crystal	symmetry	functional	result
hexagonal ditantalum nitride	P-31m	r²SCAN	volume per atom 13 Å³ per atom
LaAgMgCd4	P4/mmm	PET-OMAD-S (machine-learned potential)	wavenumber of the lowest-lying optical phonon at the Brillouin zone centre (negative if imaginary) 27.48 cm⁻¹